r2SCAN+rVV10 predicts that a neutral Rb vacancy in RbYbSb in P4/nmm (Rb-rich) has an E_f (unrelaxed) of 1.12 eV. r2SCAN+rVV10 with HSE06 band edges predicts that the point defect Oᵢ in Ge₃Sb₂O₉ in P6₃/m, #176 (remark: further charges may be stable) has an unpaired-spin count for q = 0 of 0.00, an unpaired-spin count for q = -1 of 1 and an unpaired-spin count for q = -2 of 0.00. r²SCAN gives the (010) surface of Sr6Si2O in P21/c (ending in Sr over Sr and Si) a theoretical band gap at the surface of 0.08 eV. r2SCAN+rVV10 gives Zn₃Si₄O₁₀(OH)₂ in P1̄, #2 an atomic volume of 10.7 Å³ per atom.